Within GGA-PBEsol, TiAuZnAl [Pmmm] (in the unit cell of TiAuZnGa) is found to have a calculated energy gap of 0.00 eV.

HgZnTe2 [Pmc21] was studied in SCAN0, where its calculated energy gap equals 1.67 eV.

Within M06, Cd2ZrO4 [Pbam] is found to have a calculated energy gap of 3.60 eV.

Within HSE, Mg2CdHg4S7 [R3m] (+1.5% (0001) biaxial strain) is found to have a calculated energy gap of 1.07 eV.

CaMg2Sb2 [P-3m1] was studied in HSE, where its calculated energy gap equals 1.32 eV.

Within vdW-DF2, Mg4Te3S [P-43m] is found to have a calculated energy gap of 1.95 eV.

Within GGA-PBEsol, RbAlSi [P-6m2] (in the unit cell of CsAlSi) is found to have a calculated energy gap of 0.25 eV.

Within HSE, SrC2 [C2/m] (in the unit cell of CaC2) is found to have a calculated energy gap of 3.07 eV.